{"compound": "amorphous InGaZnO4", "system": "O atom (bonded to 1 In and 2 Zn; 3.26 Å from the defect) at an O vacancy (charge 0; the missing O was bonded to 1 In and 3 Zn; nearest metals Zn at 1.6 Å, Zn at 1.8 Å, In at 1.9 Å, Zn at 2.5 Å and Ga at 3.3 Å)", "method": "DFT-r2SCAN", "remark": "such values missed their lab check; a learned potential made the glass", "NQCC C_Q for ¹⁷O [MHz]": 5.27, "asymmetry parameter η of the electric field gradient tensor": 0.53}
{"compound": "In-Ga-Zn oxide (amorphous, 2:1:1 metal atomic ratio)", "system": "O atom (bonded to 3 In and 1 Zn; to 4 In without the defect; 3.85 Å from the defect) at interstitial H (charge +1; as a hydroxyl; nearest metals Ga at 2.4 Å, In at 2.5 Å, Zn at 2.6 Å, In at 2.6 Å and Zn at 3.0 Å)", "method": "DFT-r2SCAN", "remark": "such values missed their lab check; a learned potential made the glass", "NQCC C_Q for ¹⁷O [MHz]": -3.78, "asymmetry parameter η of the electric field gradient tensor": 0.57}
{"compound": "amorphous In-Ga oxide (In:Ga = 1:5)", "system": "O atom (bonded to 3 Ga; 3.81 Å from the defect) at an O vacancy holding two H (charge +2; as one H on metal and a hydroxyl; the missing O was bonded to 1 In and 3 Ga; nearest metals Ga at 1.9 Å, Ga at 2.2 Å, Ga at 2.3 Å, In at 2.5 Å and Ga at 3.6 Å)", "method": "LAK on r²SCAN geometries", "remark": "such values missed their lab check; a learned potential made the glass", "NQCC C_Q for ¹⁷O [MHz]": 4.86}
{"compound": "In-Ga-Zn oxide (amorphous, 3:1:1 metal atomic ratio)", "system": "O atom (bonded to 2 In and 1 Zn; 2.76 Å from the defect) at an O vacancy (charge 0; the missing O was bonded to 2 In and 2 Zn; nearest metals In at 1.8 Å, Zn at 2.0 Å, Zn at 2.1 Å, In at 2.4 Å and Zn at 3.2 Å)", "method": "DFT-r2SCAN", "remark": "such values missed their lab check; a learned potential made the glass", "NQCC C_Q for ¹⁷O [MHz]": -3.19, "asymmetry parameter η of the electric field gradient tensor": 0.51}
{"compound": "In-Ga-Zn oxide (amorphous, 2:3:1 metal atomic ratio)", "system": "O atom (bonded to 1 In and 2 Ga at 1.84 to 2.14 Å), defect-free, melt-quenched sample 1", "method": "r²SCAN with semicore states", "remark": "such values missed their lab check; a learned potential made the glass", "NQCC C_Q for ¹⁷O [MHz]": 5.94}
{"compound": "amorphous Ga2O3", "system": "O atom (bonded to 3 Ga at 1.82 to 1.87 Å), defect-free, melt-quenched sample 1", "method": "LAK on r²SCAN geometries", "remark": "such values missed their lab check; a learned potential made the glass", "NQCC C_Q for ¹⁷O [MHz]": 4.58}
{"compound": "In-Ga-Zn oxide (amorphous, 4:1:1 metal atomic ratio)", "system": "O atom (bonded to 1 In and 2 Ga; 3.46 Å from the defect) at an O vacancy (charge +2; the missing O was bonded to 3 In and 1 Zn; nearest metals In at 2.3 Å, In at 2.4 Å, In at 2.4 Å, Zn at 2.7 Å and Ga at 3.6 Å)", "method": "LAK on r²SCAN geometries", "remark": "such values missed their lab check; a learned potential made the glass; includes a lasting rearrangement of the glass", "NQCC C_Q for ¹⁷O [MHz]": 4.81}
{"compound": "In-Ga-Zn oxide (amorphous, 10:1:1 metal atomic ratio)", "system": "O atom (bonded to 3 In; 3.07 Å from the defect) at an O vacancy (charge 0; the missing O was bonded to 2 In and 1 Ga; nearest metals Ga at 1.8 Å, In at 2.1 Å, In at 2.6 Å, In at 3.1 Å and In at 3.2 Å)", "method": "HSE06 on r²SCAN geometries", "remark": "such values missed their lab check; a learned potential made the glass; it may ionize in a larger cell", "NQCC C_Q for ¹⁷O [MHz]": 6.90}
{"compound": "amorphous In-Ga-Zn oxide (In:Ga:Zn = 1:1:2)", "system": "O atom (bonded to 1 Ga and 2 Zn; 3.43 Å from the defect) at an O vacancy holding one H (charge -1; as H on metal; the missing O was bonded to 2 In and 2 Zn; nearest metals In at 1.7 Å, Zn at 1.9 Å, Zn at 2.0 Å, Zn at 2.6 Å and Zn at 3.3 Å)", "method": "HSE06 on r²SCAN geometries", "remark": "such values missed their lab check; a learned potential made the glass; it may ionize in a larger cell; metals trap two of the electrons, and in HSE06 such forms are almost never as stable as charge +1; includes a lasting rearrangement of the glass", "NQCC C_Q for ¹⁷O [MHz]": 4.31}
{"compound": "amorphous In-Ga-Zn oxide (In:Ga:Zn = 2:2:1)", "system": "O atom (bonded to 1 In, 1 Ga and 2 Zn at 1.80 to 2.31 Å), defect-free, quenched sample 8", "method": "r²SCAN with semicore states", "remark": "such values missed their lab check; a learned potential made the glass", "NQCC C_Q for ¹⁷O [MHz]": -3.41}